DFT results

At the r2SCAN level, ZrCo3Al2 in P4/mmm, #123 shows an unscreened free-carrier plasma energy ħω_p of 3.54 eV, a lowest plasmon energy ħω_pl of 18.66 eV, a solar absorptivity of the opaque material of 47 %, a visible light transmittance of a 10 nm film of 24 % and a mean imaginary part of the interband dielectric function from 800 to 2500 nm of 28.

According to r2SCAN, Cr2MnGeN in I4/mcm, #140 has an absorption cross section per particle volume (C_abs/V) for a small sphere immersed in water, 400 to 700 nm of 14 μm²/μm³ and an absorption cross section per particle volume (C_abs/V) for a small sphere immersed in water, 700 to 1350 nm of 5.3 μm²/μm³.